Calculated properties

[rev-vdW-DF2//r2SCAN+rVV10] H-terminated Si(100)-(2×1), one H per surface dimer atom, reaction MoOF4 → MoOF4* (in which the surface's Si-H bond parts), 1.18 nm² cell (remark: not checked against measurements; other bonds change too; the path was followed in a higher electronic state): reaction energy from the separated reactants to the adsorbed products = -0.47 eV
[RPBE//rev-vdW-DF2] reaction Ni(CH2CHCH2)(Cp)* → Ni(Cp)* + CH2CHCH2* on Ni(111) (remark: this method puts whole depositions too far uphill): ΔE of reaction with adsorbates at infinite separation = -1.36 eV
[optB88-vdW//rev-vdW-DF2] bond scission of adsorbed SiH2F that gives SiH2* and F* on iridium (211) (remark: not checked against measurements; a pose with a barely broken bond is lower): ΔE of reaction with adsorbates at infinite separation = 0.32 eV
[RPBE//r2SCAN+rVV10] bare Pd(111), etch step ClF3(g) → ClF2 (on 3 Pd) + F (on 3 Pd) (ClF3 breaking its Cl-F bond), 1.05 nm² cell (remark: not checked against measurements; its electronic state is in doubt): ΔE from the separated reactants to the product = -2.29 eV